{"compound": "BaSi6N8", "space_group": "Imm2, no. 44", "system": "sheared by +5.4% between the [001] and [010] axes", "method": "r2SCAN meta-GGA", "m_h* (harmonic average over directions) [m_e]": 1.707, "strain energy per atom [meV/atom]": 9.199, "σ_shear [GPa]": 4.567}
{"compound": "Pb2ZrSnO6", "space_group": "I4/m", "system": "at 16 GPa", "method": "r2SCAN meta-GGA", "m_h* (harmonic average over directions) [m_e]": 0.770}
{"compound": "InGa3P4", "space_group": "P3m1", "method": "r2SCAN meta-GGA", "m_h* (harmonic average over directions) [m_e]": 0.299}
{"compound": "SrSnTi2O6", "space_group": "P4/mmm, no. 123", "system": "pressurized to 8 GPa", "method": "DFT (PBEsol)", "remark": "doubtful", "m_h* (harmonic average over directions) [m_e]": 0.985}
{"compound": "Sr2HfTiO6", "space_group": "P4/mmm, no. 123", "method": "mBJ", "remark": "doubtful", "m_h* (harmonic average over directions) [m_e]": 1.504}
{"compound": "Mg7ZnO8", "space_group": "Cmmm, no. 65", "system": "uniaxial [100] strain of -2.25%", "method": "DFT (PBE)", "remark": "doubtful", "m_h* (harmonic average over directions) [m_e]": 1.820}
{"compound": "LiLa4AuO8", "space_group": "Cmmm, no. 65", "method": "r²SCAN+D3(BJ)", "m_h* (harmonic average over directions) [m_e]": 4.514}
{"compound": "Ga7AlN8", "space_group": "Cm, no. 8", "system": "uniaxial [010] strain of -1.5%", "method": "GLLB-SC", "m_h* (harmonic average over directions) [m_e]": 0.559}
{"compound": "Mg2ZnO3", "space_group": "P-3m1, no. 164", "system": "biaxially strained by -1% in the (11-20) plane", "method": "SCAN", "m_h* (harmonic average over directions) [m_e]": 1.112}
{"compound": "HfWO5", "space_group": "Pmn21", "system": "-0.5% uniaxial strain along [001]", "method": "DFT (PBE)", "remark": "doubtful", "m_h* (harmonic average over directions) [m_e]": 1.805}
{"compound": "In2Ga2AlP5", "space_group": "Cm, no. 8", "system": "biaxially strained by +2% in the (010) plane", "method": "DFT (PBEsol)", "m_h* (harmonic average over directions) [m_e]": 0.202, "strain energy per atom [meV/atom]": 8.426, "avg. in-plane stress (+ = tension) [GPa]": 3.064}
{"compound": "Cd4SeTe3", "space_group": "Cm, no. 8", "system": "biaxially strained by +1.2% in the (100) plane", "method": "DFT (PBE)", "m_h* (harmonic average over directions) [m_e]": 0.137, "strain energy per atom [meV/atom]": 1.897, "avg. in-plane stress (+ = tension) [GPa]": 0.801}
{"compound": "CdHgS2", "space_group": "Cm, no. 8", "method": "GLLB-SC", "m_h* (harmonic average over directions) [m_e]": 0.265}
{"compound": "zinc-blende AlSb", "system": "uniaxial [111] strain of +0.5%", "method": "r2SCAN meta-GGA", "m_h* (harmonic average over directions) [m_e]": 0.203, "measured": "unstrained AlSb (F-43m): hole mass = 0.4 m_e"}
{"compound": "HfZr2SiO8", "space_group": "I-4, no. 82", "system": "pressurized to 10 GPa", "method": "DFT (PBE)", "m_h* (harmonic average over directions) [m_e]": 2.051}
{"compound": "LaTaO4", "space_group": "P2/c, no. 13", "method": "DFT (PBE)", "m_h* (harmonic average over directions) [m_e]": 1.912}
{"compound": "alpha-Ga2O3", "system": "uniaxial [1-100] strain of -1.5%", "method": "DFT-LDA", "remark": "doubtful", "m_h* (harmonic average over directions) [m_e]": 1.287}
{"compound": "YSc2InN4", "space_group": "I-4m2, no. 119", "method": "DFT (PBE)", "remark": "doubtful", "m_h* (harmonic average over directions) [m_e]": 0.406}
{"compound": "MgZnSe2", "space_group": "Cm, no. 8", "method": "r2SCAN meta-GGA", "m_h* (harmonic average over directions) [m_e]": 0.442}
{"compound": "HfSiC2", "space_group": "P3m1, no. 156", "method": "DFT (PBEsol)", "m_h* (harmonic average over directions) [m_e]": 1.050, "G_VRH [GPa]": 43.02, "E_VRH [GPa]": 119.4, "elastic tensor component C11 [GPa]": 301.7, "elastic tensor component C12 [GPa]": 99.75}
{"compound": "Li8TiO6", "space_group": "R-3, no. 148", "method": "DFT (PBE)", "m_h* (harmonic average over directions) [m_e]": 1.227}
{"compound": "Ba2SnTiO6", "space_group": "Amm2, no. 38", "method": "DFT (PBE)", "remark": "doubtful", "m_h* (harmonic average over directions) [m_e]": 1.148}
{"compound": "α-Si3N4", "system": "biaxially strained by +1% in the (0001) plane", "method": "GFN1-xTB (tight binding)", "remark": "doubtful", "m_h* (harmonic average over directions) [m_e]": 2.515}
{"compound": "Ti3SnO8", "space_group": "C2/m, no. 12", "system": "biaxially strained by +1.2% in the (001) plane", "method": "DFT-LDA", "m_h* (harmonic average over directions) [m_e]": 2.277, "strain energy per atom [meV/atom]": 2.649, "avg. in-plane stress (+ = tension) [GPa]": 3.587}